Computed values

rev-vdW-DF2 gives the surface reaction SiH2I(ads) → SiHI(ads) + H(ads) on C49-TiSi2(021) with Si termination (lattice parameters a < c < b) (remark: not checked against measurements) a reaction energy for separately adsorbed reactants and products of -0.20 eV.
RPBE//r2SCAN+rVV10 predicts that the etch step *Re + *F → ReF(g) (the Re is an adatom, and takes F from the terrace) on Re(0001) + 1.0 F nm⁻² (terrace) (1.05 nm² surface cell) (remark: not checked against measurements) has a reaction energy with the products still adsorbed of -1.33 eV.
ωB97M-V//r2SCAN+rVV10 gives the reaction OctPO3H2 → C8H18O3P* + H* (by O-H scission, opening one of the surface's Si-N bonds; OctPO3H2 = octylphosphonic acid) on amorphous Si3N4 with surface densities of 4.3 NH2 and 4.3 NH per nm² (2.33 nm² supercell) (remark: not checked against measurements; its edge-sharing tetrahedra may be unusually reactive; one patch of a glass that a learned potential made; the slab has a lower form) a reaction energy from the separated reactants to the adsorbed products of -2.06 eV.
rev-vdW-DF2//r2SCAN+rVV10 predicts that the etch step *RuO2F + *F → RuO2F2(g) (the Ru is an adatom, and takes F from the terrace) on Ru(0001) with 1.0 F per nm² on its terrace (1.01 nm² cell) (remark: not checked against measurements; a structure isn't fully relaxed; its electronic state is in doubt) has a reaction energy with the products still adsorbed of 0.25 eV and a desorption energy of the product molecule of 4.63 eV.
rev-vdW-DF2 gives the reaction C2H5* + O* → C2H4* + OH* on the W(110) surface (remark: not checked against measurements) a reaction energy for separately adsorbed reactants and products of 0.64 eV.
optB88-vdW//rev-vdW-DF2 gives the reaction Ti(CH3)2* + H* → Ti(CH3)* + CH4* on Al-terminated Al3Ti(110) (remark: this method puts whole depositions too far uphill) a reaction energy for separately adsorbed reactants and products of 0.14 eV.
r2SCAN on r2SCAN+rVV10 geometries predicts that the reaction Na-O + H2O → Na-OH + H-O of one molecule with one Na-O bond in a-Na2Si2O5 (at a representative 2.33 Å Na–O bond, with the attacked Na coordinated by 5 O, and the leaving O by 1 Si and 3 Na at 94°, 101° and 113° to that bond) (remark: the same calculation in r2SCAN+rVV10 missed its lab check on reaction energies; a learned potential made the glass; other bonds change too; the search is unsure in glasses with a metal; the attacked bond doesn't fully break) has a ΔE_rxn (vs. free molecule + empty glass, negative = favourable) of 0.57 eV.
rev-vdW-DF2//r2SCAN+rVV10 gives the reaction O-H* + RuO4 → O-RuO3(OH)* on amorphous TiO2 with 4.1 OH per nm² (1.46 nm² cell) (remark: not checked against measurements; one patch of a glass that a learned potential made) a reaction energy from the separated reactants to the adsorbed products of 0.27 eV.
rev-vdW-DF2 gives the reaction Ru(Me-amd)* → Ru(CH3NC(CH3)NCH2)* + H* on Ru/Si-terminated CsCl-type RuSi(110) (Me-amd: N,N'-dimethylacetamidinate) (remark: this method puts whole depositions too far uphill) a reaction energy for separately adsorbed reactants and products of 0.02 eV.
PBE0-D3(BJ) on r2SCAN+rVV10 geometries predicts that the reaction Si-N + H2 → Si-H + H-N of one molecule with one Si-N bond in amorphous hydrogenated silicon-rich nitride (SiN:H) with 13 atomic percent hydrogen (simulation cell Si52N56H16) (at one 1.79 Å bond picked as typical, with the attacked Si bonded to 1 H, 2 N and 1 Si, and the leaving N to 3 Si at angles of 108° and 115° to the bond) (remark: the same calculation in r2SCAN+rVV10 missed its lab check on reaction energies; the glass is a bond-switching model) has a ΔE_rxn (vs. free molecule + empty glass, negative = favourable) of 0.88 eV.
HSE06-D3(BJ)//r2SCAN+rVV10 predicts that the reaction O-H* + Hf(NMe2)4 → O-Hf(NMe2)3* + HNMe2 (Hf(NMe2)4 = tetrakis(dimethylamido)hafnium) at a full inhibitor layer of bis(dimethylamino)dimethylsilane (bound by SiMe2(NMe2)2 + H* → SiC4H12N* + C2H7N; 1.4 per nm²), less one molecule per cell, on model native oxide of Cu: Cu2O(100), bridging OH coverage 5.6 per nm² (1.43 nm² supercell) (remark: not checked against measurements) has a reaction energy from the separated reactants to the adsorbed products of -2.34 eV.
r2SCAN+rVV10//rev-vdW-DF2 gives the reaction SiH3F* → SiH2F* + H* on Si-terminated IrSi(011) (axes b < a < c) (remark: not checked against measurements) a reaction energy for separately adsorbed reactants and products of -2.00 eV.
optB88-vdW//r2SCAN+rVV10 predicts that the reaction [C6H5N]H* + Ru(EtCp)2 → [C6H5N]Ru(EtCp)* + EtCpH (Ru(EtCp)2 = bis(ethylcyclopentadienyl)ruthenium) at a full inhibitor layer of aniline (bound by aniline + OH* → C6H6N* + H2O; 4.5 per nm²), less one molecule per cell, on a-Al2O3 (7.2 OH/nm²) (1.11 nm² supercell) (remark: not checked against measurements; one patch of a glass that a learned potential made; the slab has a lower form) has a reaction energy from the separated reactants to the adsorbed products of 1.87 eV and a ΔE_r for non-interacting reactants going to non-interacting products of 1.94 eV.
RPBE//rev-vdW-DF2 predicts that the reaction SiCl2SiCl3* → SiCl3* + SiCl2* on Si-terminated tetragonal MoSi2(112) precovered with 3.2 CH per nm² (surface cell area 1.24 nm²) (remark: not checked against measurements; the surface itself rearranges) has a reaction energy for separately adsorbed reactants and products of -0.80 eV.
RPBE//rev-vdW-DF2 gives HCOOH* → HCO* + OH* on CH2CHCH2/Rh(111) (CH2CHCH2 precoverage = 3.0 nm⁻²) (surface cell area 1.01 nm²) (remark: not checked against measurements) a reaction energy for separately adsorbed reactants and products of 0.30 eV.
RPBE//rev-vdW-DF2 gives the reaction Ni(CH2CHCH2)(Cp)* → Ni(CH2CHCH2)* + (Cp)* on Ni/Si-terminated NiSi(111) precovered with 13.0 Si per nm² (surface cell area 1.16 nm²) (remark: this method puts whole depositions too far uphill) a reaction energy for separately adsorbed reactants and products of -1.55 eV.
RPBE//rev-vdW-DF2 gives the reaction MoH2(Cp)* → MoH2* + (Cp)* on Mo(111) (remark: this method puts whole depositions too far uphill) a reaction energy for separately adsorbed reactants and products of 0.17 eV.
optB88-vdW//rev-vdW-DF2 gives the reaction CCCH2O* + O* → CCCHO* + OH* on the Cu(111) surface (remark: not checked against measurements) a reaction energy for separately adsorbed reactants and products of -0.33 eV.
rev-vdW-DF2 predicts that Ti(NH2)F4* → TiF4* + NH2* on N/Ti-terminated TiN(100) (remark: this method puts whole depositions too far uphill) has a reaction energy for separately adsorbed reactants and products of 0.50 eV.
optB88-vdW//r2SCAN+rVV10 predicts that the reaction O-H* + HfCp(NMe2)3 → O-Hf(C5H5)(NMe2)2* + HNMe2 (HfCp(NMe2)3 = (cyclopentadienyl)tris(dimethylamido)hafnium) on a-Si2N2O surface with 1.7 NH2 nm⁻², 3.4 OH nm⁻² and 3.4 NH nm⁻² (1.18 nm² supercell) (remark: not checked against measurements; its edge-sharing tetrahedra may be unusually reactive; one patch of a glass that a learned potential made; the slab has a lower form) has a reaction energy from the separated reactants to the adsorbed products of -2.01 eV, a ΔE_r for non-interacting reactants going to non-interacting products of -1.63 eV and a desorption energy E_des of the gas-phase product of 0.38 eV.
r2SCAN+rVV10//rev-vdW-DF2 predicts that the reaction C2H5* + O* → CH3CH* + OH* on the Ir(211) surface (remark: not checked against measurements) has a reaction energy for separately adsorbed reactants and products of -0.24 eV.
r2SCAN+rVV10 gives the etch step (*Si)2(*SiI)SiI + I(g) → (*Si)2SiI2 + *SiI• (I• breaking the Si-Si dimer bond) on Si(100)-(2×1):I with one I on each dimer atom (1.18 nm² surface cell) (remark: not checked against measurements; a ligand bridges two atoms, which the equation doesn't show; includes the strain of a crowded layer; its electronic state is in doubt; without the halogen atom's spin-orbit coupling) a product energy with respect to the separated reactants of 0.98 eV.
RPBE//rev-vdW-DF2 predicts that the reaction CH2C(CH)CH2* → CH2C(C)CH2* + H* on Al-terminated RuAl(100) (remark: not checked against measurements) has a reaction energy for separately adsorbed reactants and products of 0.51 eV.
rev-vdW-DF2 predicts that the reaction Ta(N(CH3)2)2N* → Ta(N(CH3)2)2* + N* on N-terminated ε-TaN(10-11) (remark: this method puts whole depositions too far uphill) has a reaction energy for separately adsorbed reactants and products of 1.27 eV.